{"compound": "Mn2Co3Ge", "space_group": "P-3m1", "method": "r2SCAN", "formation energy [eV/atom]": -0.23}
{"compound": "HgSn4Se8", "space_group": "R-3m", "method": "r2SCAN+rVV10", "formation energy [eV/atom]": -0.39}
{"compound": "C10H21NO7", "space_group": "P21", "method": "r2SCAN+rVV10", "formation energy [eV/atom]": -0.49}
{"compound": "ordered KFeSe0.5S1.5", "space_group": "P1", "method": "r2SCAN+rVV10", "formation energy [eV/atom]": -1.00}
{"compound": "Bi2O2ICl", "space_group": "P4mm", "method": "r2SCAN+rVV10", "formation energy [eV/atom]": -1.29}
{"compound": "RbTl3Pu2Se6", "space_group": "C2/m", "method": "r2SCAN+rVV10", "formation energy [eV/atom]": -1.15}
{"compound": "MgCoSi3", "space_group": "Cmmm", "method": "r2SCAN", "formation energy [eV/atom]": -0.16}
{"compound": "KBaIrH6", "space_group": "F-43m", "method": "r2SCAN", "formation energy [eV/atom]": -0.65}
{"compound": "Ga2GeBr8", "space_group": "C2/m", "method": "r2SCAN+rVV10", "formation energy [eV/atom]": -0.82}
{"compound": "KPu2S6", "space_group": "Immm", "method": "r2SCAN", "formation energy [eV/atom]": -1.57}
{"compound": "LaMgAg2Al", "space_group": "I-4m2", "method": "r2SCAN", "formation energy [eV/atom]": -0.28}
{"compound": "Ta4Mo3Cr", "space_group": "P4/mmm", "method": "r2SCAN", "formation energy [eV/atom]": -0.11}
{"compound": "Sc2Rh4Pd2B", "space_group": "I4/mmm", "method": "r2SCAN", "formation energy [eV/atom]": -0.80}
{"compound": "Ba3Ir4Zn4", "space_group": "I-43m", "method": "r2SCAN", "formation energy [eV/atom]": -0.34}
{"compound": "FeIn2S4", "space_group": "I-42m", "method": "r2SCAN+rVV10", "formation energy [eV/atom]": -0.67}
{"compound": "C14H8S2", "space_group": "P2_1/c", "method": "r2SCAN+rVV10", "formation energy [eV/atom]": 0.05}
{"compound": "K2CeAcSe4", "space_group": "P2/m", "method": "r2SCAN+rVV10", "formation energy [eV/atom]": -2.06}
{"compound": "CaIr2Si2", "space_group": "I4/mmm", "method": "r2SCAN", "formation energy [eV/atom]": -1.02}
{"compound": "Ba2AgAl7", "space_group": "P-4m2", "method": "r2SCAN", "formation energy [eV/atom]": -0.27}
{"compound": "C6H8N2O", "space_group": "P2_1/c", "method": "r2SCAN+rVV10", "formation energy [eV/atom]": -0.20}
{"compound": "YPdGa2Al4", "space_group": "P4/mmm", "method": "r2SCAN", "formation energy [eV/atom]": -0.59}
{"compound": "ordered KAsSe1.5S0.5", "space_group": "P1", "method": "r2SCAN+rVV10", "formation energy [eV/atom]": -0.70}
{"compound": "YZrAl4", "space_group": "F-43m", "method": "r2SCAN", "formation energy [eV/atom]": -0.57}
{"compound": "Cr5Ge3B", "space_group": "P6_3/mcm", "method": "r2SCAN", "formation energy [eV/atom]": 0.00}
{"compound": "Ca2Cu4GaSn3", "space_group": "P-4m2", "method": "r2SCAN", "formation energy [eV/atom]": -0.32}
{"compound": "Ra2YAg5S6", "space_group": "C2/m", "method": "r2SCAN", "formation energy [eV/atom]": -1.20}
{"compound": "Ta4NiP", "space_group": "P4/mcc", "method": "r2SCAN", "formation energy [eV/atom]": -0.50}
{"compound": "Ti3Ta3Si4", "space_group": "Amm2", "method": "r2SCAN", "formation energy [eV/atom]": -0.77}
{"compound": "Cu2FeSbO6", "space_group": "P1", "method": "r2SCAN+U", "formation energy [eV/atom]": -1.27}
{"compound": "SrAgHg2F8", "space_group": "I-4m2", "method": "r2SCAN", "formation energy [eV/atom]": -2.13}
{"compound": "Ag2GaAl4", "space_group": "R-3m", "method": "r2SCAN", "formation energy [eV/atom]": 0.01}
{"compound": "La12Fe6Ga", "space_group": "Im-3", "method": "r2SCAN", "formation energy [eV/atom]": 0.09}